DFT results

At the LAK on r2SCAN geometries level, an O atom (bonded to 3 Ga at 1.85 to 2.02 Å) in InGaZnO4 (amorphous, low density, 5.53 g/cm³) (undefected host, quenched structure no. 8) (remark: such values missed their lab check; a learned potential made the glass) shows a quadrupole coupling C_Q of ¹⁷O of 5.01 MHz.